DFT results

PBE0-D3(BJ)//ωB97X-D3(BJ) predicts that the gas-phase dissociative ionization e⁻ + ZrCpF3 → ZrF3 + Cp⁺ + 2 e⁻ (remark: not checked against measurements) has a thermodynamic energy threshold E_thr at 0 K of 12.34 eV.
r2SCAN-D4//ωB97X-D3(BJ) gives the gas-phase ion-pair formation e⁻ + Hf(NCO)2 → Hf(NCO)⁺ + NCO⁻ + e⁻ (remark: not checked against measurements) a thermodynamic energy threshold E_thr at 0 K of 8.64 eV.
CCSD(T)//ωB97X-D3(BJ) predicts that the formation of the IrHF⁺/H⁻ ion pair in electron collisions with free IrH₂F molecules (remark: not checked against measurements) has a thermodynamic energy threshold E_thr at 0 K of 11.88 eV.
ωB97M-V//ωB97X-D3(BJ) gives the gas-phase dissociative electron attachment e⁻ + H2NCH2CH2NH2 → NH2CH2CH2NH + H⁻ (parent molecule: ethylenediamine) (remark: not checked against measurements) a thermodynamic energy threshold E_thr at 0 K of 3.42 eV.
r2SCAN-D4//ωB97X-D3(BJ) gives the gas-phase dissociative ionization e⁻ + Hf(OtBu)3 → Hf(OtBu)2⁺ + OtBu + 2 e⁻ (remark: not checked against measurements) a thermodynamic energy threshold E_thr at 0 K of 10.77 eV.
B2GP-PLYP-D3(BJ)//ωB97X-D3(BJ) gives the gas-phase dissociative ionization e⁻ + AlHPh → AlH + Ph⁺ + 2 e⁻ (remark: not checked against measurements) a thermodynamic energy threshold E_thr at 0 K of 10.67 eV.
PBE0-D3(BJ)//ωB97X-D3(BJ) gives the gas-phase dissociative ionization e⁻ + TiCl2I → TiClI⁺ + Cl + 2 e⁻ (remark: not checked against measurements) a thermodynamic energy threshold E_thr at 0 K of 12.33 eV.
ωB97M-V//ωB97X-D3(BJ) gives the gas-phase dissociative electron attachment e⁻ + HfEt(NMe2)3 → HfEt(NMe2)2⁻ + NMe2 (remark: not checked against measurements) a thermodynamic energy threshold E_thr at 0 K of 4.10 eV.
CCSD(T)//ωB97X-D3(BJ) gives the formation of the Rh(CO)₂⁺/Cl⁻ ion pair in electron collisions with free RhCl(CO)₂ molecules (remark: not checked against measurements; a ground state's spin is unsure) a thermodynamic energy threshold E_thr at 0 K of 8.00 eV.
r2SCAN-D4//ωB97X-D3(BJ) gives the gas-phase dissociative electron attachment e⁻ + BCl2(NHtBu) → BCl2 + NHtBu⁻ (remark: not checked against measurements) a thermodynamic energy threshold E_thr at 0 K of 4.54 eV.
B2GP-PLYP-D3(BJ)//ωB97X-D3(BJ) gives the gas-phase dissociative electron attachment e⁻ + VO(OiPr)2 → V(OiPr)2⁻ + O (remark: not checked against measurements; spin-contaminated) a thermodynamic energy threshold E_thr at 0 K of 6.24 eV.
B2GP-PLYP-D3(BJ)//ωB97X-D3(BJ) gives the reaction GeH₂I(g) + e⁻ → GeH₂(g) + I⁻(g) (remark: not checked against measurements) a thermodynamic energy threshold E_thr at 0 K of -1.02 eV.